Computed values

DFT-r2SCAN run on Ni3Pt3Ir(10-11) surface (No. 148), 11.0-Å-thick slab finished: magnetic moment per atom = 0.69 Bohr magnetons per atom
DFT (LDA) run on BaClBr (Pnma), neutral Cl-on-Br antisite, 24-atom cell, from the pure elements (remark: doubtful: it includes the strain energy of another functional's geometry) finished: defect formation energy = -0.20 eV
DFT-HSE06 run on SnTiPb2O6 (No. 123) finished: c44 = 98.31 GPa, Poisson's ratio νH in the Hill approximation = 0.276, longitudinal sound speed in the polycrystalline material = 5.966 km/s, transverse wave speed cT in a polycrystalline solid = 3.321 km/s, θD from elastic constants = 470.9 K
mBEEF run on Pd8NbTi2(1 0 0) surface (No. 12), 13.2-Å-thick slab finished: DOS near EF (about ±0.2 eV) = 0.652 states/eV per atom
optB88-vdW run on HfNi2ZnAl4 (I4/mmm), Ta substituting for Hf, 1 in 4 (remark: doubtful: it includes the strain energy of another functional's geometry) finished: substitution energy E_sub = 0.67 eV
DFT-r2SCAN run on TiY8 (No. 139) finished: DOS near EF (about ±0.2 eV) = 1.520 states/eV per atom
DFT-r2SCAN run on Al5Ga2As7 (No. 160), neutral vacant Al site (site 4 of 5), simulation box of 42 atoms finished: theoretical width of the largest electronic gap close to EF = 1.115 eV, theoretical E_gap (HOMO-LUMO) = 0.000 eV
r²SCAN-L run on Rh4Ni (I4/m) (remark: doubtful: it includes the strain energy of another functional's geometry) finished: heat of formation = 0.03 eV atom⁻¹
DFT-HSE06 run on PtCuSb(0 0 1) surface (No. 64), 12.9-Å-thick slab finished: WF = 4.75 eV
DFT-PBEsol run on Rh2Sc3(0001) surface (No. 164), 5.5-Å-thick slab finished: WF = 2.80 eV
DFT-HSE06 run on Bi2GaHf6 (No. 189) finished: c33 = 158.9 GPa, c44 = 66.46 GPa, Poisson's ratio νH in the Hill approximation = 0.274, longitudinal sound speed in the polycrystalline material = 3.875 km/s, transverse wave speed cT in a polycrystalline solid = 2.161 km/s, θD from elastic constants = 255.5 K
DFT-HSE06 run on YPd6Zn5, (010) film, about 12 Å thick ({110} on the underlying tetragonal axes), with Li for the outermost Pd finished: DOS near EF (about ±0.2 eV) = 0.354 states/eV per atom
DFT-r2SCAN run on Cr2GdSi2(1 0 0) surface (No. 139), 7.6-Å-thick slab finished: DOS near EF (about ±0.2 eV) = 0.695 states/eV per atom, DOS spin polarization near EF = 30.78 %, maximum site-projected spin moment = 6.982 μ_B
vdW-DF3-opt2 run on BiAsS3(0 1 0) surface (No. 62), 7.5-Å-thick slab finished: theoretical band-gap energy = 1.20 eV
SCAN+rVV10 run on AlMg2NaSeS3 (No. 8) finished: theoretical band-gap energy = 3.71 eV
DFT-PBEsol run on Sn4Pt3RhCa2 (No. 115), neutral Rh antisite on the Pt site (4-fold site), simulation box of 30 atoms finished: DOS near EF (about ±0.4 eV) = 0.431 states/eV per atom
r²SCAN+SOC run on Hf2CuLaN4 (No. 63) finished: volume per atom = 12.7 Å³ per atom
DFT-PBEsol run on Zn3CaGe2 (No. 12) finished: heat of formation = -0.25 eV atom⁻¹
r²SCAN+D3(BJ)-ATM run on Cu3PSe4 (I-42m), Ge substituting for P, 1 in 4 finished: substitution energy E_sub = -0.83 eV
DFT-PBEsol run on Mo3V8(1 1 0) surface (No. 12), 7.9-Å-thick slab finished: theoretical band-gap energy = 0.00 eV
SG4 run on GeAs2Te4 (No. 166), In at the Ge position, sublattice concentration 1/4 (remark: doubtful: it includes the strain energy of another functional's geometry) finished: substitution energy E_sub = -0.10 eV
DFT-r2SCAN run on Sn3Mg4 (No. 71) finished: volume per atom = 23.3 Å³ per atom
DFT-HSE06 run on Al6Ag6La (No. 12), neutral Al antisite on the Ag site (site 1 of 3), pure-element reservoirs, 26-atom supercell (remark: doubtful: it includes the strain energy of another functional's geometry) finished: defect formation energy = 0.10 eV
DFT-HSE06 run on InAuHf (No. 187) (remark: doubtful) finished: DOS near EF (about ±0.4 eV) = 0.371 states/eV per atom